First-principles data

rigid-ion Morse (force field) predicts that titanium orthosilicate (space group No. 9) has a frequency of the lowest Γ-point optical mode (negative values denote imaginary frequencies) of 33.67 cm^-1.
PET-OMat-S+D3(BJ) (machine-learned potential) predicts that CdPbSeTe (space group No. 25) (fixed CdHgSeTe cell) has a frequency of the lowest Γ-point optical mode (negative values denote imaginary frequencies) of -47.99 cm^-1.
DFT (PBEsol) gives ordered InP₀.₅Sb₀.₅ (space group No. 115) a frequency of the lowest Γ-point optical mode (negative values denote imaginary frequencies) of 43.34 cm^-1.
PET-MAD-S 1.6 (machine-learned potential) gives Ag₄GaLa₂Pb (space group No. 166) a frequency of the lowest Γ-point optical mode (negative values denote imaginary frequencies) of 27.43 cm^-1.
EAM (force field) gives Co₂Fe₅Ni₂Pd (space group No. 123) (remark: doubtful: it relaxed to a cell whose proportions differ from the given one's by over 8%) a frequency of the lowest Γ-point optical mode (negative values denote imaginary frequencies) of 79.44 cm^-1.
DFT (r2SCAN) predicts that NiSi (space group Pmmn) (-2.25% uniaxial strain along [100]) has a frequency of the lowest Γ-point optical mode (negative values denote imaginary frequencies) of 181.2 cm^-1.
SevenNet-0 (machine-learned potential) gives C₃Ge₃Si₅Zr (space group No. 156) a frequency of the lowest Γ-point optical mode (negative values denote imaginary frequencies) of 32.77 cm^-1.
DFT (r2SCAN) gives Y2ScAlN4 (space group P2/m) a frequency of the lowest Γ-point optical mode (negative values denote imaginary frequencies) of -60.60 cm^-1.
PET-OMAD-S (machine-learned potential) gives Ag₂Bi (space group No. 166) a frequency of the lowest Γ-point optical mode (negative values denote imaginary frequencies) of 50.90 cm^-1.
DFT (PBEsol) predicts that TaMoC2 (space group P4/mmm) has a frequency of the lowest Γ-point optical mode (negative values denote imaginary frequencies) of 144.8 cm^-1.
DFT (PBEsol) predicts that Li3Pb (space group Fm-3m) (on the lattice of Li3Ge) has a frequency of the lowest Γ-point optical mode (negative values denote imaginary frequencies) of 270.7 cm^-1.
PBE+D4 predicts that cubic strontium fluoride (at p = 4 GPa) has a frequency of the lowest Γ-point optical mode (negative values denote imaginary frequencies) of 235.6 cm^-1 and a mean electronic dielectric constant ε∞ of 2.265. As measured, SrF2 (fluorite, Fm-3m) at ambient pressure has an electronic permittivity of 2.07.
CHGNet 0.3.0 (machine-learned potential) predicts that cubic MgO₆Pb₂Te (under biaxial strain of +1% in the (001) plane, other dimensions fixed) has a frequency of the lowest Γ-point optical mode (negative values denote imaginary frequencies) of -156.8 cm^-1.
MACE-MPA-0 (machine-learned potential) predicts that GaIn₂Sb₃ (space group No. 156) has a frequency of the lowest Γ-point optical mode (negative values denote imaginary frequencies) of 33.88 cm^-1.
DFT (PBEsol) predicts that Cd₃Na₂Te₄ (space group No. 215) (at p = 1 GPa) has a frequency of the lowest Γ-point optical mode (negative values denote imaginary frequencies) of 33.42 cm^-1.
GFN1-xTB (tight binding) predicts that W3ReS2Se6 (space group P3m1) (remark: doubtful: it relaxed to a cell whose proportions differ from the given one's by over 8%) has a frequency of the lowest Γ-point optical mode (negative values denote imaginary frequencies) of 13.49 cm^-1.
PET-OMat-S (machine-learned potential) gives CaCuGeSe₃ (space group No. 174) a frequency of the lowest Γ-point optical mode (negative values denote imaginary frequencies) of -99.85 cm^-1.
DFT (PBEsol) predicts that KLiSe (space group No. 129) (uniaxial [100] strain of +1.6%, laterally clamped) has a frequency of the lowest Γ-point optical mode (negative values denote imaginary frequencies) of 89.81 cm^-1, a mean electronic dielectric constant ε∞ of 4.115 and a direction-averaged n(0) of 2.029.
DFT (LDA) gives β-MgPd₃ (space group No. 221) a frequency of the lowest Γ-point optical mode (negative values denote imaginary frequencies) of 146.1 cm^-1.
DFT (PBE) gives Cd₃S₂Te (space group No. 156) (-2% (0001) biaxial strain) a frequency of the lowest Γ-point optical mode (negative values denote imaginary frequencies) of 23.23 cm^-1.
r2SCAN+D3(BJ) predicts that ordered ZnTe₀.₂₅Se₀.₇₅ (space group No. 215) has a frequency of the lowest Γ-point optical mode (negative values denote imaginary frequencies) of 66.83 cm^-1.
DFT (PBE) gives CaO₆PbTi₂ (space group No. 25) (fixed SrPbTi₂O₆ cell) a frequency of the lowest Γ-point optical mode (negative values denote imaginary frequencies) of 79.01 cm^-1, a mean electronic dielectric constant ε∞ of 5.252 and a direction-averaged n(0) of 2.292.
SevenNet-l3i5+D3(BJ) (machine-learned potential) gives ordered In₀.₂₅Ga₀.₇₅Se (space group No. 156) a frequency of the lowest Γ-point optical mode (negative values denote imaginary frequencies) of 16.07 cm^-1.
PET-OMAD-S (machine-learned potential) predicts that AlGa₂P₃ (space group No. 9) has a frequency of the lowest Γ-point optical mode (negative values denote imaginary frequencies) of 77.16 cm^-1.
PET-OMat-S (machine-learned potential) gives InSn₅ (space group No. 22) a frequency of the lowest Γ-point optical mode (negative values denote imaginary frequencies) of 12.18 cm^-1.
EAM (force field) predicts that CoNiCu2 (space group Pmm2) has a frequency of the lowest Γ-point optical mode (negative values denote imaginary frequencies) of 117.7 cm^-1.
DFT (PBEsol) gives Cr3Si-type AsV₃ (+0.5% (110) biaxial strain) a frequency of the lowest Γ-point optical mode (negative values denote imaginary frequencies) of 150.0 cm^-1.
PET-MAD-S 1.6 (machine-learned potential) gives a 2D slab of germanium telluride (ε_biax = +2% in plane) a frequency of the lowest Γ-point optical mode (negative values denote imaginary frequencies) of 60.60 cm^-1.
MACE-MPA-0 (machine-learned potential) predicts that BaLiP (space group No. 189) has a frequency of the lowest Γ-point optical mode (negative values denote imaginary frequencies) of 70.76 cm^-1.
DFT (PBE) gives ordered Mg₀.₈₇₅Zn₀.₁₂₅O (space group No. 10) a frequency of the lowest Γ-point optical mode (negative values denote imaginary frequencies) of 126.9 cm^-1, a mean electronic dielectric constant ε∞ of 3.380 and a direction-averaged n(0) of 1.838.
EAM (force field) predicts that FeTi (space group No. 221) (+3.6% (001) biaxial strain) has a frequency of the lowest Γ-point optical mode (negative values denote imaginary frequencies) of 235.6 cm^-1.
PET-MAD-S 1.6 (machine-learned potential) gives Sc4InN5 (space group R-3m) a frequency of the lowest Γ-point optical mode (negative values denote imaginary frequencies) of 106.1 cm^-1.